Rh(CH2CHCH2) adsorbed on Rh(100) by rev-vdW-DF2 → shortest bond from adsorbate Rh to surface Rh 2.48 Å, minimum adsorbate–surface C–Rh distance 2.12 Å, intramolecular Rh–C bond length of the adsorbed species 2.06 Å, intramolecular C–H bond length of the adsorbed species 1.10 Å, largest C-C bond length inside the adsorbate 1.47 Å